Computed values

InGaPSb (Cm)
functional: WC
energy of formation: -0.14 eV/atom

HfZrTi2O8 (C222), neutral Ti vacancy, 36-atom cell
functional: DFT-HSE06
remark: doubtful
calculated widest gap near the Fermi level: 2.609 eV

Ga4SeS3 (P3m1, #156), neutral Ga_Se, biaxial ε∥ = -0.8% on (0001), 32 atoms/cell
functional: rev-vdW-DF2
mean outward shift of the defect site's first shell of neighbours: -0.090 Å
largest shift of a host atom: 0.181 Å

Pd2InAs (Pmn21), (100) surface, 7.1 Å film
functional: DFT-PBEsol
density of states within about 0.2 eV of the Fermi level: 0.442 states/eV per atom

HfPtSi(110) surface (F-43m, #216), t_film = 6.5 Å
functional: DFT-PBE
calculated band gap: 0.00 eV

MgCdZnO3 (Cm), neutral Cd vacancy (site 1 of 2), 36-atom cell, from the pure elements
functional: DFT-PBE
defect formation energy: 4.33 eV

half-Heusler LaPtBi
functional: DFT-r2SCAN
volume: 27.8 Å³/atom

PbSnO2 (P4/nmm, #129), 2D sheet, 4L
functional: PBE0@PBE
calculated smallest direct gap: 3.071 eV